DFT results

When gaseous TaF4(NEt2) is calculated with PBE0-D3(BJ), the d_min(Ta-F), central atom to ligand is 1.870 angstrom, the maximum Ta-F distance between the central atom and its ligands is 1.889 angstrom, the r(Ta-N) between the central atom and the ligand is 1.915 angstrom, the IAO charge on the central Ta is 2.08 e and the Bader charge of the central Ta atom is 3.10 e.
When an In atom (with a share of the trapped electrons; neighbours O at 2.10, 2.17, 2.23 and 2.36 Å; nearest metal In at 2.80 Å; 4.63 Å from the defect) at interstitial H (charge -1; as a hydroxyl; nearest metals Ga at 2.4 Å, In at 2.6 Å, In at 2.8 Å, Ga at 2.8 Å and In at 2.8 Å) in low-density amorphous InGaZnO₄ (5.53 g/cm³) is calculated with r2SCAN (remark: not checked against measurements; a learned potential made the glass; the structure isn't a minimum in HSE06; metals trap two of the electrons, and in HSE06 such forms are almost never as stable as charge +1; includes a lasting rearrangement of the glass; without the cell's charged background, about 0.2 eV higher per unit of positive charge; with the core hole its sign may differ), the initial-state ΔBE(In 1s) vs. the In mean in the defect-free film is 0.25 eV and the initial-state contribution to the In 1s binding energy shift, referenced to the same atom with no defect present is 0.03 eV.
We ran ωB97M(2)//PBE0-D3(BJ) on the gas-phase reaction BiH2(NCO) → BiH + HNCO (remark: not checked against measurements; the products need a change of spin) and found that its one-step enthalpy of the transition state relative to the reactants at 298 K is 156.5 kJ mol⁻¹.
We ran RPBE//r²SCAN+rVV10 on the etch step (*O)SiF3 + CF4(g) → *OCF3 + SiF4(g) (CF4 breaking the last Si-O back bond; once the site has reacted with 2 HF) on a-SiO₂ surface with OH coverage of 4.1 nm⁻² (at the silicon atom originally bound to fluorine at 1.56, 1.57 and 1.57 Å and to oxygen at 1.60 Å, with the 1.60 Å bond being cleaved, 1.45 nm² slab model) (remark: not checked against measurements; a better way to the gas may need less; one patch of a glass that a learned potential made; one site of one small amorphous model; the surface is metastable, as it has a lower form) and found that its desorption energy E_des of the volatile product is -0.32 eV.
When vacant Hf site in free-standing monolayer 1T-HfS₂ is calculated with rev-vdW-DF2, the equilibrium charge state at midgap is 0.00 e.
When the wurtzite polymorph of ZnO ((0001) film, biaxial in-plane strain of +3%) is calculated with HSE06 on r²SCAN+rVV10 geometries (remark: this method missed its lab check), the theoretical band gap Eg is 2.6 eV.
When interstitial Cu (Cuᵢ) in ordered Ge₀.₂₅Si₀.₇₅ in P4̄m2 (alloy with an ordered atomic arrangement) is calculated with r2SCAN (remark: the spin is unsure; a lower state may be missing), the number of unpaired electrons in the +1 charge state is 0.0, the number of unpaired electrons in the 0 charge state is 1 and the local magnetic moment on the Cu atom in charge state 0, within its PAW sphere is 0.10 μB.
When Mo(110) with Ta in a quarter of its top layer is calculated with r²SCAN+rVV10 (remark: the added element's arrangement is assumed), the d-band center of surface-layer Mo relative to the Fermi level is -0.10 eV and the d-band center of surface-layer Ta relative to the Fermi level is 0.83 eV.